Simulation summary

| crystal | space group | case | theory | remark | result |
|---|---|---|---|---|---|
| gallium mononitride | - | complex of a Li dopant on a Ga site and a Li dopant on a Ga site (LiGa–LiGa) | r2SCAN | the host may rearrange around Li_Ga–Li_Ga(-1) | transition level above valence band (-1/-3) 0.89 eV |
| Bi3 In1 Te6 | R3m, #160 | missing Te atom (VTe), 3a (0, 0, 0.2) | r2SCAN+rVV10 with HSE06 band edges | further charges may be stable | transition level above valence band (+2/0) 0.48 eV; transition level below conduction band (+2/0) 0.01 eV |
| O2 Rb1 Tm1 | R-3m, #166 | Zr dopant on a Tm site (ZrTm) | r2SCAN with HSE06 band edges | further charges may be stable; 4f levels left out | transition level above valence band (+1/0) 4.51 eV; transition level below conduction band (+1/0) 0.65 eV |
| zinc-blende Ge0.5Si0.5 | F-43m, #216 | K dopant on a Ge site (KGe) | r2SCAN with HSE06 band edges | - | transition level above valence band (+1/0) 0.17 eV; transition level below conduction band (+1/0) 0.93 eV; transition level above valence band (0/-1) 0.63 eV; transition level below conduction band (0/-1) 0.47 eV; transition level above valence band (-1/-2) 1.01 eV; transition level below conduction band (-1/-2) 0.09 eV |
| aluminium nitride | - | complex of a Ca dopant on an Al site and a Ca dopant on an Al site (CaAl–CaAl) | PBE0 | - | transition level above valence band (+2/+1) 0.46 eV; transition level above valence band (+1/0) 0.93 eV; transition level above valence band (0/-1) 1.38 eV; transition level above valence band (-1/-2) 2.23 eV |
| Bi12 O20 Sn1 | I23, #197 | interstitial Bi (Bi_i) | HSE06 | - | transition level above valence band (+3/+1) 2.64 eV; transition level below conduction band (+3/+1) 0.88 eV |
| MgAl2TiO6 | R3 | Mg vacancy | HSE06 | - | transition level above valence band (-1/-2) 1.52 eV; transition level below conduction band (-1/-2) 3.72 eV |
| tetragonal strontium tin oxide | - | Sn-on-Sr antisite (SnSr) | HSE06 | further charges may be stable | transition level above valence band (+2/0) 2.17 eV; transition level below conduction band (+2/0) 1.31 eV |